Calculated properties

DFT-r2SCAN gives Zr2AgAl (space group Cmmm) a lattice constant a of 4.327 Å, a lattice constant b of 4.330 Å, a lattice constant c of 8.267 Å, a density of 6.805 g/cm³, a mean distance to the nearest neighbour of 2.976 Å and a mean distance from Al to its 12 nearest neighbours of 2.993 Å.